compound, space group, case, method, remark, result
Zr5Se3S, "Cm, #8", -, r2SCAN, -, formation enthalpy -1.3 eV/atom
SrIr2O6, "P-31m, #162", +2.25% uniaxial strain along [0001], r2SCAN, -, avg. transverse strain εT -0.391 %
Co6Fe3Al2In, "Immm, #71", -, r2SCAN, -, density of electronic states g(E) within roughly 0.4 eV on either side of the Fermi level 0.491 states/eV per atom; degree of spin polarisation around EF -25.16 %; maximum atom-resolved spin moment 2.996 μB
La4Zn3Cu, "Pmm2, #25", -, PBEsol, -, density of electronic states g(E) within roughly 0.2 eV on either side of the Fermi level 1.065 states/eV per atom
Y4Ni2ZnGa, "R-3m, #166", -, r2SCAN, -, average volume per atom 21 Å³/atom
PtInPb, "P4/nmm, #129", -, r2SCAN, -, average volume per atom 24 Å³/atom
Pd2S3, "R-3m, #166", -, r2SCAN+rVV10, -, ρ_calc 6.246 g cm⁻³; mean nearest-neighbour (NN) spacing 2.404 angstrom; unit-cell edge length a 3.534 angstrom; c-axis lattice parameter 22.79 angstrom; mean first-shell distance at the S site 2.467 angstrom
Mg4LaAl3, "P4/mmm, #123", -, HSE06, without LO-TO splitting, ω_max(Γ) 401 1/cm
LaCdIn5, P4/mmm, -, SevenNet-0 (machine-learned potential), -, "C44 12.45 GPa; ν (Hill average) 0.388; isotropic aggregate VP 2.642 km/s; speed of sound (shear waves, polycrystal) 1.130 km/s; Debye temperature derived from elastic moduli 125.9 K"
HfTiV2Si4, Pmmm, -, r2SCAN, -, formation enthalpy -0.4 eV/atom
MgCdZnHgS4, Pmm2, -, SCAN+rVV10, -, me* 0.18 mₑ
YZn4Ga2, "Cmmm, #65", at 5 GPa, HSE12s, -, average volume per atom 17 Å³/atom
LaBiCu2O4, "P-3m1, #164", -, SevenNet-l3i5 (machine-learned potential), -, "C44 9.59 GPa; ν (Hill average) 0.401; isotropic aggregate VP 4.695 km/s; speed of sound (shear waves, polycrystal) 1.906 km/s; Debye temperature derived from elastic moduli 244.9 K"
MoCr3Al2C2, "P3m1, #156", -, PET-OMat-S (machine-learned potential), -, average volume per atom 12 Å³/atom
Co2Ni7, "P-31m, #162", -, PBEsol+DMFT, -, highest long-lived on-site d-electron moment in the paramagnetic (PM) phase 1.073 μB; largest instantaneous d-shell magnetic moment 1.690 μB; mass enhancement m*/m 2.354
Np, "P4/nmm, #129", +2.4% biaxial strain in the (001) plane, SevenNet-l3i5 (machine-learned potential), without LO-TO splitting, ω_max(Γ) 125 1/cm